DFT results

r2SCAN+rVV10 gives the reaction O-H* + SiMe3(NMe2) → O-SiMe3* + HNMe2 (first ligand exchange) on amorphous SiO2 with 4.1 OH/nm² (surface supercell of 1.45 nm²) (remark: one patch of a glass that a learned potential made) a r(Si-O), bond formed, in the product geometry of 1.69 Å.